Calculated properties

compound; symmetry; system; theory; remark; result
In4CuAu; P4/mmm; (101) surface plane, 3.7 Å thick layer; r2SCAN; doubtful; electron work function 3.99 eV
Y4SbBi3; P2/c; -; MS2; doubtful; DOS near E_F (about ±0.4 eV) 0.148 states/eV per atom